Calculated properties

BaPdP2O7 (Pnma) / G₀W₀@r2SCAN, before the exciton / calculated band gap by G0W0, before the exciton: 4.08 eV
orthorhombic CaZrO3 (Pnma) / DFT-HSE06 / calculated band gap: 5.64 eV
Li2La3Ga2Ge3O5 (R-3m), (0001) surface / DFT-r2SCAN / surface energy: 0.57 J/m2
Ni2(TeO3)F2 (Pnma) / r2SCAN+U / formation energy: -1.65 eV/atom
Ca2Th3P4 (R-3m) / DFT-r2SCAN / least plasma energy over polarisations: 1.54 eV / ratio of the second-greatest to the greatest of the three principal plasma energies: 1 / share of sunlight that a flat surface absorbs: 56 % / transmittance of daylight through a film 200 nm thick: 1 % / plasmonic quality −ε1/ε2 at 555 nm: 0.00 / reflectance at 555 nm: 25 %
LiBaYCd3Sb4 (P21/m), temperature: 600, bands: hse06, doping: 19 / Boltzmann transport at a constant relaxation time (r2SCAN's bands fitted to HSE06's, with spin-orbit coupling) / Seebeck coefficient with 10¹⁹ electrons per cm³ at 600 K from the bands alone: -359 μV/K / conductivity mass with 10¹⁹ electrons per cm³ at 600 K: 0.40 mₑ / complexity factor with 10¹⁹ electrons per cm³ at 600 K: 4.1 / peak power factor with electrons at 600 K for 10 fs: 27.9 μW/(cm K²) / peak power factor with electrons at 600 K for 10 fs along the best axis: 42.7 μW/(cm K²) / ratio of the best axis's peak power factor with electrons at 600 K to the worst axis's at that doping: 85.4
Na2Li2SrBi2 (R-3m) / HSE06+D3 / calculated band gap: 1.12 eV
CaHf4TiCo4PtSb6 (P3m1) / DFT-r2SCAN / volume: 20.1 Å³/atom
LiSbO3 (R3c) / r2SCAN, an upper bound / depth of the polar well: 12.2 meV per atom / barrier to reversing the polarisation: 12.2 meV per atom
Cu3Hg2Ga3Ge4Te16 (P-4) / DFT-r2SCAN / density: 5.93 g/cm³ / energy above competing phases: 24 meV/atom / cohesive energy: 2.79 eV/atom
ThRu4As10P2 (Pmmm) / DFT-r2SCAN / bulk modulus: 144 GPa
SrMg3Cd2 (P6/mmm) / DFT-r2SCAN / formation energy: -0.20 eV/atom
Li17Mg5Pd7Ge7Te4 (R3m) / r2SCAN+rVV10, for the best-conducting or the mean polarisation / energy of the lowest plasmon for the best-conducting or the mean polarisation: 1.99 eV
Al2Si2O7 (C2/m) / DFT-HSE06 / calculated band gap: 7.35 eV
Mg3Al2Si6O18 (Cccm) / DFT-r2SCAN / electronic permittivity by r2SCAN: 2.34
BaCa2MgCd5AsP5 (Cm) / DFT-r2SCAN / electronic permittivity by r2SCAN: 9.63
MnCoZn2 (112) (I4/mmm) / DFT-r2SCAN / surface energy: 1.59 J/m2
PbGd2S4 (112) (I-42d) / DFT-r2SCAN / surface energy: 0.58 J/m2
PdO2 (Pnnm) / rev-vdW-DF2 / magnetic moment: 0.00 μB/atom
GaAlSb2 (P-4m2) / PBEsol, with HSE06's band energies / acoustic phonons' share of the electrons' resistance, to the nearest 5%: 20 % / momentum relaxation time of electrons: 320 fs / electron mobility from full matrix elements, along the best axis: 4100 cm²/(V s) / size of the Seebeck coefficient with 10¹⁸ electrons per cm³, by that model: 270 μV/K / electrons' density-of-states mass on HSE06's bands: 0.25 mₑ / electron mobility in the basal plane, where the crystal is tetragonal, trigonal or hexagonal: 3600 cm²/(V s)
SnTaS2 (P-6m2) / DFT-r2SCAN / bulk modulus: 80 GPa
Ag2AuIrS4 (Pbam) / DFT-HSE06 / calculated band gap: 1.32 eV
Li3CuS8 (P21212) / DFT-r2SCAN / least plasma energy over polarisations: 1.86 eV / ratio of the second-greatest to the greatest of the three principal plasma energies: 0.77 / share of sunlight that a flat surface absorbs: 57 % / transmittance of daylight through a film 10 nm thick: 81 % / plasmonic quality −ε1/ε2 at 633 nm: 0.22 / reflectance at 633 nm: 31 %
CsAu3S2 (P-3m1), temperature: 300 / DFT-r2SCAN / lattice thermal conductivity along c at 300 K by the Boltzmann equation in r2SCAN: 0.23 W/(m K)
LuCuZnAs2 (Pnma) / DFT-r2SCAN / magnetic moment: 0.00 μB/atom
Ta2Os3IrZn2 (P4/mmm) / DFT-r2SCAN / calculated band gap: 0.00 eV
VPt3 (P63/mmc) / DFT-r2SCAN / lead of parallel spins over the best other order: -8 meV per magnetic atom
NaAlC2N4 (Pbcn), temperature: 300 / Boltzmann equation in PET-MAD, on a structure that the potential relaxed and DFT didn't / share of the lattice thermal conductivity that is tunnelling between modes at 300 K by the Boltzmann equation in a learned potential: 11.97 % / share of the heat-carrying phonons' scattering that is by four-phonon collisions at 300 K by the Boltzmann equation in a learned potential: 16.2 % / free path beyond which half of the heat is carried at 300 K by the Boltzmann equation in a learned potential: 17.2 nm / lattice thermal conductivity along a at 300 K by the Boltzmann equation in a learned potential: 5.18 W/(m K) / lattice thermal conductivity along b at 300 K by the Boltzmann equation in a learned potential: 5.58 W/(m K) / lattice thermal conductivity along c at 300 K by the Boltzmann equation in a learned potential: 6.58 W/(m K)
W3O5(PO4)2 (P-1) / r2SCAN+rVV10, from the Fermi surface / mean plasma frequency: 2.70 eV
YPtRh2O6 (Cmmm) / DFT-r2SCAN (remark: the magnetic order is undecided) / magnetic moment: 0.06 μB/atom
orthorhombic SiS2 (310) (Ibam) / r2SCAN+rVV10 / surface energy: 0.13 J/m2
YCoC (P42/mmc) / DFT-r2SCAN / density: 5.80 g/cm³ / energy above competing phases: -42 meV/atom / cohesive energy: 5.86 eV/atom / states at Fermi level: 0.33 per eV per atom